Computed values

We ran PBEsol on Ta2AgAl5 (space group P4/mmm) and found that its density of states within about 0.2 eV of the Fermi level is 0.576 states/eV per atom, its shear modulus (Hill average) is 74.78 GPa, its Young's modulus (Hill average) is 189.8 GPa, its elastic constant C11 is 202.2 GPa, its elastic constant C12 is 131.6 GPa and its elastic constant C13 is 86.18 GPa.